Computed values

Within B3LYP-D4/C-PCM, the second intermediate in the aqueous oxidation of the Si-Si bond of SiF3-SiH2F (a cluster model of silicon) by H2O2 (3 further explicit waters, etchant at 1 mol/L, multistep oxidation; at this point: with the bond whole) is found to have a r(Si–Si_leaving) of 2.358 angstrom.